CuGa [Pnma] was studied in r²SCAN, where its density equals 7.89 g/cm³, its energy above competing phases equals 67 meV/atom, its cohesive energy equals 3.42 eV/atom and its states at Fermi level equals 0.22 per eV per atom.